Computed values

With PBEsol (partly with r²SCAN force constants) + T-matrix and Boltzmann transport, we obtain for chromium at the silicon position in 3C-silicon carbide (charge +2, no free-carrier scattering, 1e20 defects/cm³) (remark: the same calculation in r2SCAN missed its lab check on dopants that give free carriers; the defect's scattering is probably a little low; may not be converged in the phonon mesh; from a small supercell, whose images affect the defect strongly) a lattice thermal conductivity at 300 K (free paths limited by boundaries to 20 nm) of 29.0 W/(m K), a lattice thermal conductivity at 300 K (free paths limited by boundaries to 100 nm) of 64.6 W/(m K) and a lattice thermal conductivity at 300 K (free paths limited by boundaries to 1000 nm) of 126 W/(m K).

With r²SCAN + T-matrix and Boltzmann transport, we obtain for Zr on Al's site in wurtzite AlN [P63mc] (neutral, 1 unpaired electron, averaged over directions) (remark: this method missed its lab check; leaves out scattering by the defect's spin or reorientation; the change in the bonds probably reaches beyond the atoms calculated; the force constants are rough) a lattice thermal conductivity at 300 K (1e17 defects/cm³) of 340 W/(m K), a lattice thermal conductivity at 300 K (1e18 defects/cm³) of 315 W/(m K), a lattice thermal conductivity at 300 K (1e19 defects/cm³) of 227 W/(m K), a lattice thermal conductivity at 300 K (1e20 defects/cm³) of 89.3 W/(m K) and a lattice thermal conductivity at 300 K (1e21 defects/cm³) of 22.4 W/(m K).

Calculations on gallium at the zinc position in wurtzite zinc(II) oxide [P63mc] (charge +1, no free-carrier scattering, 1e20 defects/cm³, averaged over directions) with PBEsol (partly with r²SCAN force constants) + T-matrix and Boltzmann transport (remark: the same calculation in r2SCAN missed its lab check on dopants that give free carriers; the defect's scattering is probably a little low) yield a lattice thermal conductivity at 300 K (free paths limited by boundaries to 20 nm) of 9.79 W/(m K), a lattice thermal conductivity at 300 K (free paths limited by boundaries to 100 nm) of 19.2 W/(m K) and a lattice thermal conductivity at 300 K (free paths limited by boundaries to 1000 nm) of 31.8 W/(m K).

Calculations on arsenic at the oxygen position in beta-gallia [C2/m] (threefold (two tetrahedral Ga neighbors) O site, charge -1, As relaxed off the site, no free-carrier scattering, averaged over directions) with PBEsol (partly with r²SCAN force constants) + T-matrix and Boltzmann transport (remark: the same calculation in r2SCAN missed its lab check on dopants that give free carriers; the defect's scattering is probably a little low) yield a lattice thermal conductivity at 300 K (1e17 defects/cm³) of 17.0 W/(m K), a lattice thermal conductivity at 300 K (1e18 defects/cm³) of 16.9 W/(m K), a lattice thermal conductivity at 300 K (1e19 defects/cm³) of 16.3 W/(m K), a lattice thermal conductivity at 300 K (1e20 defects/cm³) of 12.7 W/(m K) and a lattice thermal conductivity at 300 K (1e21 defects/cm³) of 6.47 W/(m K).

Calculations on F on Si's site in diamond cubic Si [Fd-3m] (charge +1, F relaxed off the site, no free-carrier scattering) with HSE06 (partly with r²SCAN force constants) + T-matrix and Boltzmann transport (remark: the same calculation in r2SCAN missed its lab check on dopants that give free carriers; rough, as it's largely extrapolated to long waves; from a small supercell, whose images affect the defect strongly; rough, as an atom is too loosely held to be harmonic; rough, as it relaxed to another structure than r2SCAN's; that move may be an artifact of one k-point; rough, as its distortion may be an artifact of one k-point) yield a lattice thermal conductivity at 300 K (1e21 defects/cm³) of 6.92 W/(m K).

Calculations on boron at the arsenic position in zincblende indium(III) arsenide [F-43m] (charge -2, no free-carrier scattering, 1e20 defects/cm³) with r²SCAN + T-matrix and Boltzmann transport (remark: this method missed its lab check on dopants that give free carriers; the host's gap nearly or wholly closes in this functional) yield a lattice thermal conductivity at 300 K (with only the defect's mass change) of 21.4 W/(m K).

Calculations on vanadium at the indium position in bixbyite indium sesquioxide (C2-symmetric In site, charge +2, no free-carrier scattering) with HSE06 (partly with r²SCAN force constants) + T-matrix and Boltzmann transport (remark: the same calculation in r2SCAN missed its lab check on dopants that give free carriers; the defect's scattering is probably a little low) yield a lattice thermal conductivity at 300 K (1e17 defects/cm³) of 12.8 W/(m K), a lattice thermal conductivity at 300 K (1e18 defects/cm³) of 12.7 W/(m K), a lattice thermal conductivity at 300 K (1e19 defects/cm³) of 12.4 W/(m K), a lattice thermal conductivity at 300 K (1e20 defects/cm³) of 10.4 W/(m K) and a lattice thermal conductivity at 300 K (1e21 defects/cm³) of 6.11 W/(m K).

Calculations on the copper interstitial in diamond-cubic germanium (charge +1, no free-carrier scattering, 1e20 defects/cm³) with HSE06 (partly with r²SCAN force constants) + T-matrix and Boltzmann transport (remark: the same calculation in r2SCAN missed its lab check on dopants that give free carriers; rough, as an atom is too loosely held to be harmonic; rough, as it relaxed to another structure than r2SCAN's; that move may be an artifact of one k-point) yield a lattice thermal conductivity at 300 K (free paths limited by boundaries to 20 nm) of 6.92 W/(m K), a lattice thermal conductivity at 300 K (free paths limited by boundaries to 100 nm) of 12.9 W/(m K) and a lattice thermal conductivity at 300 K (free paths limited by boundaries to 1000 nm) of 20.3 W/(m K).

Calculations on a substitutional tellurium dopant in cubic diamond (carbon) (charge -1, 1 unpaired electron, Te relaxed off the site, no free-carrier scattering, 1e20 defects/cm³) with r²SCAN + T-matrix and Boltzmann transport (remark: this method missed its lab check on dopants that give free carriers; leaves out scattering by the defect's spin or reorientation) yield a lattice thermal conductivity at 300 K (free paths limited by boundaries to 20 nm) of 53.8 W/(m K), a lattice thermal conductivity at 300 K (free paths limited by boundaries to 100 nm) of 118 W/(m K) and a lattice thermal conductivity at 300 K (free paths limited by boundaries to 1000 nm) of 180 W/(m K).

Calculations on beryllium at the aluminum position in zincblende aluminum arsenide [F-43m] (charge -1, no free-carrier scattering, 1e20 defects/cm³) with PBEsol (partly with r²SCAN force constants) + T-matrix and Boltzmann transport (remark: the same calculation in r2SCAN missed its lab check on dopants that give free carriers; the defect's scattering is probably a little low) yield a lattice thermal conductivity at 300 K (free paths limited by boundaries to 20 nm) of 7.34 W/(m K), a lattice thermal conductivity at 300 K (free paths limited by boundaries to 100 nm) of 17.7 W/(m K) and a lattice thermal conductivity at 300 K (free paths limited by boundaries to 1000 nm) of 37.6 W/(m K).

With HSE06 (partly with r²SCAN force constants) + T-matrix and Boltzmann transport, we obtain for calcium at the aluminum position in alpha-aluminium oxide (charge -1, no free-carrier scattering, 1e20 defects/cm³) (remark: the same calculation in r2SCAN missed its lab check on dopants that give free carriers; the defect's scattering is probably a little low) a lattice thermal conductivity at 300 K (perpendicular to c) of 30.2 W/(m K) and a lattice thermal conductivity at 300 K (along c) of 30.4 W/(m K).

With r²SCAN + T-matrix and Boltzmann transport, we obtain for chromium at the gallium position in hexagonal gallium(III) nitride (charge +1, 2 unpaired electrons, no free-carrier scattering, 1e20 defects/cm³, averaged over directions) (remark: this method missed its lab check on dopants that give free carriers; the defect's scattering is probably a little low; leaves out scattering by the defect's spin or reorientation; the change in the bonds probably reaches beyond the atoms calculated) a lattice thermal conductivity at 300 K (free paths limited by boundaries to 20 nm) of 19.4 W/(m K), a lattice thermal conductivity at 300 K (free paths limited by boundaries to 100 nm) of 50.5 W/(m K) and a lattice thermal conductivity at 300 K (free paths limited by boundaries to 1000 nm) of 111 W/(m K).

With HSE06 (partly with r²SCAN force constants) + T-matrix and Boltzmann transport, we obtain for H on P's site in zinc-blende AlP [F-43m] (charge +2, H relaxed off the site, no free-carrier scattering, 1e20 defects/cm³) (remark: the same calculation in r2SCAN missed its lab check on dopants that give free carriers; the defect's scattering is probably a little low) a lattice thermal conductivity at 300 K (with only the defect's force-constant change) of 38.4 W/(m K).

Calculations on arsenic at the oxygen position in rocksalt magnesia (charge -1, no free-carrier scattering, 1e20 defects/cm³) with r²SCAN + T-matrix and Boltzmann transport (remark: this method missed its lab check on dopants that give free carriers) yield a lattice thermal conductivity at 300 K (with only the defect's mass change) of 44.8 W/(m K).

With PBEsol (partly with r²SCAN force constants) + T-matrix and Boltzmann transport, we obtain for Be on Si's site in beta-Si3N4 [P63/m] (charge -2, no free-carrier scattering, 1e20 defects/cm³, averaged over directions) (remark: the same calculation in r2SCAN missed its lab check on dopants that give free carriers; the defect's scattering is probably a little low; the change in the bonds probably reaches beyond the atoms calculated; this method makes the pure crystal's conductivity far too high) a lattice thermal conductivity at 300 K (free paths limited by boundaries to 20 nm) of 20.3 W/(m K), a lattice thermal conductivity at 300 K (free paths limited by boundaries to 100 nm) of 46.8 W/(m K) and a lattice thermal conductivity at 300 K (free paths limited by boundaries to 1000 nm) of 92.4 W/(m K).

Calculations on indium at the beryllium position in wurtzite beryllia (charge +1, no free-carrier scattering, averaged over directions) with HSE06 (partly with r²SCAN force constants) + T-matrix and Boltzmann transport (remark: the same calculation in r2SCAN missed its lab check on dopants that give free carriers; the defect's scattering is probably a little low; from a small supercell, whose images affect the defect strongly) yield a lattice thermal conductivity at 300 K (1e17 defects/cm³) of 381 W/(m K), a lattice thermal conductivity at 300 K (1e18 defects/cm³) of 371 W/(m K), a lattice thermal conductivity at 300 K (1e19 defects/cm³) of 317 W/(m K), a lattice thermal conductivity at 300 K (1e20 defects/cm³) of 156 W/(m K) and a lattice thermal conductivity at 300 K (1e21 defects/cm³) of 35.1 W/(m K).